Calculated properties

Calculations on the band of the Mo-Cl stretch of Cl bonded to Mo (one mode per cell) at the reacting site after the step Si-H* + MoOCl4 → Si-MoOCl3* + HCl on Si(100)-(2×1), with one H on each dimer atom (1.2 nm² cell) with r²SCAN+rVV10 (remark: the product may have lower forms) yield a harmonic frequency ω of 395 cm⁻¹ and a vibrational wavenumber in the harmonic approximation with hydrogen exchanged for deuterium of 394 cm⁻¹.